Crystal & Symmetry & System & Functional & Remark & Result \\
\hline
amorphous Ga-Zn oxide (Ga:Zn = 5:1) & - & Zn atom (bonded to 4 O; 3.76 Å from the defect) at an O vacancy with one H 2.1 Å away (charge -1; as H on metal; the missing O was bonded to 3 Ga; the metals nearest to the vacant site are Ga at 1.5 Å, Ga at 1.7 Å, Ga at 2.5 Å, Ga at 3.5 Å and Zn at 3.5 Å) & r2SCAN & not checked against measurements; a learned potential made the glass; metals trap two of the electrons; without the cell's charged background, about 0.2 eV higher per unit of positive charge; with the core hole its sign may differ & initial-state contribution to the Zn 1s binding energy shift from the average over Zn atoms in the defect-free film -0.11 eV; initial-state Zn 1s core-level binding energy shift relative to the same atom in the defect-free structure 0.03 eV \\
amorphous indium gallium oxide with an atomic In:Ga ratio of 1:2 & - & O atom (bonded to 1 In and 2 Ga; 3.11 Å from the defect) at an O vacancy (charge 0; the missing O was bonded to 1 In and 2 Ga; nearest metals Ga at 1.5 Å, In at 1.5 Å, Ga at 2.5 Å, Ga at 3.3 Å and In at 3.4 Å) & r2SCAN & not checked against measurements; a learned potential made the glass; with the core hole its sign may differ & initial-state contribution to the O 1s binding energy shift from the average over O atoms in the defect-free film 0.25 eV; initial-state O 1s core-level binding energy shift relative to the same atom in the defect-free structure -0.27 eV \\
bare Ta(110) & - & ordered monolayer of the phosphonic acid C6H2F5O3P (R-PO(OH)2 → RPO3H* + ½ H2, R = pentafluorophenyl), 3.72 molecules per nm², 2 per cell & BEEF-vdW on rev-vdW-DF2 geometries & not checked against measurements & ΔE_rxn per molecule (vs uncoated surface + gas, negative if favourable) -2.95 eV; work function of the bare surface 5.00 eV \\
hydroxyl-terminated bixbyite In₂O₃(111) with 3.4 bridging OH groups per square nanometer & - & N atom (in C4H12NSi; bonded to 2 C and Si, and to In of the surface) of the adsorbed product of the step O-H* + SiH2(NEt2)2 → O-SiH2(NEt2)* + HNEt2, 0.56 nm⁻² coverage & PBEsol ΔSCF on r2SCAN+rVV10 geometries & not checked against measurements; the product may have lower forms & ΔE_B(N 1s) vs. N bonded to 2 C and Si in gas-phase SiH2(NEt2)2 -0.49 eV \\
SiO₂ (amorphous, 4.1 surface F per nm²) & - & surface Si atom (bonded to F and 3 O, and to N of the adsorbate; 1.4 Å below the adsorbate-free surface's top heavy atom) beside intact adsorbed 1,2,4-triazole, 0.69 nm⁻² coverage & r2SCAN+rVV10 & one small patch, and a learned potential made the glass; the surface is metastable, as it has a lower form & length of the Si–F bond 1.60 Å; shortest Si–O bond length 1.66 Å; largest bonded Si–O distance 1.68 Å; bond length between surface Si and adsorbate N 2.03 Å \\
monoclinic HfO2 & P21/c & Sr on Hf's site next to interstitial F, charge -3, atom: Sr with 7 O at 2.31 to 2.52 Å and 1 F at 2.48 Å, part of the defect & HSE06 ΔSCF on r2SCAN geometries & such values missed their lab check, which had only other elements & Sr 3d binding energy minus that of strontium substituting for hafnium in charge state -2 0.10 eV \\
the reaction MoF6* + H* → MoF5* + HF* on Mo/Si-terminated tetragonal MoSi2(110) & - & - & optB88-vdW//rev-vdW-DF2 & the same calculation in rev-vdW-DF2 missed its lab check; the saddle is only one stage's, and another may be higher; a lower path, on which other bonds change too, may exist; DFT didn't follow the whole path; the saddle is mainly another motion than the bond's breaking & activation energy relative to the separately adsorbed reactants 1.43 eV \\
aqueous H₂O₂ oxidation of the Si-H bond of SiH(NH₂)₂-H, a model cluster for H-rich nitride or polysilazane & - & 3 extra explicit H2O, [etchant] = 1 M, multistep oxidation pathway & r2SCAN-D4/SMD//B3LYP-D4 & this method missed its lab check; the change with temperature is unreliable & log10(k_Eyring/s⁻¹) per bond at 80 °C with 1 mol/L etchant 3.1 \\